Simulation summary

Crystal, System, Functional, Lowest Wiberg bond order from Ru to the ligand's amine N, Highest Wiberg bond order from Ru to the ligand's amine N, Wiberg bond index (WBI) of the Ru–water bond
[Ru(C2H8N2)2(H2O)2]3+ (solvent: water), "octahedral, doublet, ligand bound by 4 amine N; ligand, in any protonation state: ethylenediamine", ωB97M-V/SMD//B3LYP-D4 with no outer waters, 0.40, 0.49, 0.32